Simulation summary

crystal; system; theory; remark; infrared intensity per cell for polarization perpendicular to the surface [km/mol]
clean Si(001)-2×1; band of the Si-Si stretch of SiH2 bonded to Si (one mode per cell) at the reacting site after the step Si2H6(g) → Si2H5* + H* (at the two atoms of one dimer (bare Si and bare Si)), 2.4 nm² cell; DFT-PBEsol; "not checked against measurements; the product may have lower forms"; 0.8
(101)-oriented alpha-cristobalite SiO₂ with 4.9 Q3 Si-OH surface sites per nm²; band of the bend of OH bonded to Hf and Si (one mode per cell) at the reacting site after the step Hf-O-H* + HfCl4 → Hf-O-HfCl3* + HCl (earlier: HfCl4 binds at O-H and loses Cl as HCl, then H2O replaces the grafted group's Cl with OH, releasing HCl (three times)), computational cell 1.6 nm² in area; r2SCAN+rVV10; "not checked against measurements; the product may have lower forms"; 130